{"compound": "AlH3(N(CH3)3) adsorbed on Al-terminated γ-TiAl(110)", "method": "rev-vdW-DF2", "maximum Al-H bond length within the adsorbate [Å]": 1.96}